SevenNet-0 (machine-learned potential) predicts that a neutral vacant As site (site 1 of 2) in Al6As2P3Sb (Cm, #8) (supercell size: 36 atoms, reference: pure elements) has an E_form of 2.94 eV.
HISS+SOC predicts that a (100)-oriented Hg2SeTe surface (P-4m2, #115) (slab thickness = 20.2 Å) has a computed E_gap of 0.53 eV.
N12 predicts that LaCoIrGe2 (I-4m2) has an electronic density of states near the Fermi level (within about 0.4 eV) of 0.671 states/eV per atom.
DFT-PBEsol predicts that Ag3AlGa2S6 (P31m, #157) has a compression modulus of 86 GPa.